r2SCAN+rVV10 run on diamond(100)-(2×1), with one H on each dimer atom, after replacing 7.9 H per nm² by F, periodic surface cell, 1.01 nm² in area (remark: from a provisional projection) finished: average F–C ICOHP of added F bonded to 1 C = -11.76 eV, mean F-C bond order (ICOBI) for added F bonded to 1 C = 0.87